According to r²SCAN+rVV10, the v_F^0 defect (2-fold site) in FeBi2F8 [C2/m] (cell size N_atoms = 33) has a net spin magnetisation per cell of 13 Bohr magnetons and a largest local spin magnetic moment μ_spin of 3.748 Bohr magnetons.